Simulation summary

Formula  Symmetry  Case  Theory  Remark  Formation enthalpy [eV]
TaMo3Se8  -  neutral Se vacancy (site 4 of 4) in a sheet, 36-atom cell, from the pure elements  r²SCAN+SOC  doubtful: it includes the strain energy of another functional's geometry  2.87
NaZnAs  P4/nmm  neutral Na vacancy, 24-atom cell, chemical potentials of the pure elements  DFT (PBEsol)  doubtful  1.26